Simulation summary

compound	case	theory	remark	initial-state ΔBE(Ga 1s) vs. the Ga mean in the defect-free film [eV]	initial-state Ga 1s core-level binding energy shift relative to the same atom in the defect-free structure [eV]
amorphous InGaZnO4 of low density (5.53 g/cm³)	Ga atom (bonded to 4 O; 3.66 Å from the defect) at an O vacancy (charge +2; the missing O was bonded to 1 In, 2 Ga and 1 Zn; nearest metals Ga at 2.1 Å, Ga at 2.2 Å, In at 2.5 Å, Zn at 2.8 Å and Ga at 3.7 Å)	r²SCAN	not checked against measurements; a learned potential made the glass; without the cell's charged background, about 0.2 eV higher per unit of positive charge; with the core hole its sign may differ	-0.03	0.02